First-principles data

Within r2SCAN+rVV10, tetragonal WO₃ (001) on cubic Si (110), lattice match 2 is found to have an ideal work of separation of 1.12 J/m2, a shortest nearest-neighbor distance across the interface of 1.63 angstrom and an interface dipole potential of 1.05 eV.